| Crystal | Case | Method | Remark | Result |
|---|---|---|---|---|
| H3O⁺-assisted hydrolysis of Ga(OH)2(H2O)–AsH2 (a cluster mimicking GaAs) at the Ga–As bond in water | explicit solvation by 6 extra waters, 1 molar etchant, hydrolytic mechanism | r2SCAN-D4/SMD//B3LYP-D4 | this method missed its lab check; the change with temperature is unreliable; the metal has fewer neighbors than in many solids, so may react far more easily than its film; the metal may hold too few waters; ωB97M-V's barriers on metals are below measured ones | log10 k (Eyring, per bond, k in s⁻¹, 80 °C, 1 M etchant) 3.0; log10 k (Eyring, per bond, k in s⁻¹, 160 °C, 1 M etchant) 4.7 |
| the aqueous cleavage of the Si-O bond of Si(OH)2F-OSiH3 (a cluster model of SiO2) by H2F3⁻ | 3 further explicit waters, etchant at 1 mol/L, associative path | r2SCAN-D4/SMD//B3LYP-D4 | this method missed its lab check; the change with temperature is unreliable | log10 k (Eyring, per bond, k in s⁻¹, 80 °C, 1 M etchant) 7.8 |
| aqueous cleavage of the Si-O bond of Si(OPO(OH)2)(OSiH3)2-OSiH3 (a cluster model of SiO2) by OH⁻ | 3 extra explicit H2O, [etchant] = 1 M, associative pathway | r2SCAN-D4/SMD//B3LYP-D4 | this method missed its lab check; the change with temperature is unreliable | log10 k (Eyring, per bond, k in s⁻¹, 80 °C, 1 M etchant) 6.8 |
| Zr-N bond-breaking reaction in wet etching of an oxidized zirconium nitride surface (modeled as the cluster Zr(OH)3-NHZr(OH)3) by aqueous HF | 3 extra explicit H2O, [etchant] = 1 M, incoming ligand coordinates to the metal first | ωB97M-V/C-PCM//B3LYP-D4 | this method missed its lab check; the change with temperature is unreliable; rough, as its top isn't a saddle; the metal has fewer neighbors than in many solids, so may react far more easily than its film; the metal may hold too few waters; ωB97M-V's barriers on metals are below measured ones; forms with a further bridge, which can be much lower, were left out | log10 k (Eyring, per bond, k in s⁻¹, 80 °C, 1 M etchant) 4.1 |
| the aqueous cleavage of the Si-N bond of Si(OH)3-N(SiH3)2 (a cluster model of silicon nitride) by HF | 3 further explicit waters, etchant at 1 mol/L, associative path | r2SCAN-D4/SMD//B3LYP-D4 | this method missed its lab check; the change with temperature is unreliable; ωB97M-V's Si-N barriers are far below those from measured etch rates | log10 k (Eyring, per bond, k in s⁻¹, 80 °C, 1 M etchant) 3.0 |
| the aqueous cleavage of the Si-Cl bond of Si(OSiH3)2(OH)-Cl (a cluster model of SiO2 with leftover Cl) by OH⁻ | 3 further explicit waters, etchant at 1 mol/L, direct path with no adduct | ωB97M-V/C-PCM//B3LYP-D4 | this method missed its lab check; the change with temperature is unreliable | log10 k (Eyring, per bond, k in s⁻¹, 80 °C, 1 M etchant) 6.3 |
| wet-etch step in which aqueous NH2OH, reacting through its O, breaks the Si-O bond of SiF3-OSi(OH)3 (cluster model for SiO2) | 3 extra explicit H2O, [etchant] = 1 M, associative pathway | ωB97M-V/C-PCM//B3LYP-D4 | this method missed its lab check; the change with temperature is unreliable; a lower path may exist | log10 k (Eyring, per bond, k in s⁻¹, 80 °C, 1 M etchant) 6.3 |
| Ge-N bond-breaking reaction in wet etching of an oxidized germanium nitride surface (modeled as the cluster Ge(OH)3-NH2) by aqueous HF | 3 extra explicit H2O, [etchant] = 1 M, associative pathway | ωB97M-V/C-PCM//B3LYP-D4 | this method missed its lab check; the change with temperature is unreliable; a structure keeps a stray imaginary mode | log10 k (Eyring, per bond, k in s⁻¹, 80 °C, 1 M etchant) 7.6 |